DFT results

crystal & functional & remark & rate per path of hopping along the step's foot (25 °C) [s⁻¹] & rate per path of hopping along the step's foot (100 °C) [s⁻¹] & rate per path of hopping along the step's foot (250 °C) [s⁻¹] & rate per path of hopping along the step's foot (400 °C) [s⁻¹] \\
\hline
isolated Au adatom at the B-type step (triangular microfacet) on Cu(111) & transition-state theory on PBEsol with r²SCAN+rVV10's prefactor & the same calculation in r2SCAN+rVV10 missed its lab check on barriers & 37000 & 1.3e+06 & 6.9e+07 & 6.4e+08 \\
single Ir adatom at an A-type step on Ir(111) with 50% W in the edge row, at every other site & transition-state theory on RPBE with r²SCAN+rVV10's prefactor & the same calculation in r2SCAN+rVV10 missed its lab check on barriers; the added element's arrangement is assumed & 4.1e-13 & 4.4e-08 & 0.024 & 35 \\